{"formula": "(110)-oriented Mo with a (2×1) superstructure of O in threefold hollows (one O per two surface Mo atoms)", "case": "reaction Hf(NMe2)4 → C8H23HfN4* + H* (by C-H scission, on the surface's metal atoms; Hf(NMe2)4 = tetrakis(dimethylamido)hafnium) at a full inhibitor layer of butanethiol (bound by BuSH → C4H9S* + ½ H2; 5.0 per nm²), less one molecule per cell,, A = 1.82 nm² per cell", "xc": "r2SCAN+rVV10", "remark": "an unconfirmed saddle; the inhibitors move aside, over an unknown barrier; the reference layer relaxed to a lower form", "partial charge of the reacting Mo atom at the transition state from Bader analysis [e]": 0.71, "partial charge of the reacting C atom at the transition state from Bader analysis [e]": 0.57, "partial charge of the reacting H atom at the transition state from Bader analysis [e]": -0.33}